DFT results

Formula & Symmetry & Method & Rigidity modulus [GPa] & Young modulus [GPa] \\
\hline
InAlO3 & Pna21 & r²SCAN & 60 & 156 \\
Li3Ga3As4O12 & I-43d, no. 220 & r²SCAN & 13 & 35 \\
Zn5P2Se2 & P-4m2, no. 115 & r2SCAN+rVV10 & 37 & 96 \\
Cs6Li5AlAs2Te2Se2 & Pma2, no. 28 & r2SCAN+rVV10 & 13 & 33 \\
Ti4C3N & Pm-3m & PBEsol & 208 & 500 \\
Hf2AlB6 & P6/mmm, no. 191 & r²SCAN & 163 & 395 \\
Zr3Si2C2 & P-3m1, no. 164 & PBEsol & 98 & 245 \\
Ca2Cu6Pt7AuO24 & P-1, no. 2 & r2SCAN+U & 80 & 212 \\
La2NiZn2 & Cmcm, no. 63 & PBEsol & 12 & 35 \\
α-bismuth triborate & C2, no. 5 & r²SCAN & 32 & 79 \\
GaCrMo2O8 & Immm, no. 71 & r²SCAN & 123 & 315 \\
AlSi2B4O5N4(OH) & P-1, no. 2 & r²SCAN & 51 & 124 \\
Ca5Sn2As6 & Pbam, no. 55 & r2SCAN+rVV10 & 28 & 71 \\
RaSmCdPSe2 & Cmcm, no. 63 & r2SCAN+rVV10 & 30 & 75 \\
Zn12As7Te2 & C2/m, no. 12 & r²SCAN & 27 & 71 \\
Rb2Zn2ThSeS4 & C2/m, no. 12 & r²SCAN & 16 & 39 \\